DFT results

## monoclinic InGaZnO₄ (space group P2/m, monoclinic), Li–Sn complex (Li_Zn–Sn_In), row-ordered Ga/Zn, charge state 0, at the In site coordinated by 6 O (2.17–2.23 Å)
r²SCAN results
remark: such values missed their lab check
initial-state O 1s core-level binding energy shift relative to the pristine crystal for an atom 3.1 Å from the defect center (higher value of 2 inequivalent site types at that distance): 0.32 eV
initial-state chemical shift of the oxygen 1s binding energy for one atom 3.7 Å from the centre of the defect, referenced to the perfect lattice: 0.41 eV
initial-state chemical shift of the oxygen 1s binding energy for one atom 4.0 Å from the centre of the defect, referenced to the perfect lattice: -0.48 eV